Computed values

V_O near the a-ZrO2/a-Al2O3 interface (5.2 Å from interface 1 on the amorphous Al2O3 side) was studied in HISS (remark: one site in one model; a metastable level in HSE06; the same calculation in HSE06 missed its lab check), where its Fermi level above the amorphous ZrO2 VBM at which charge states +1 and 0 have equal formation energy equals 2.97 eV.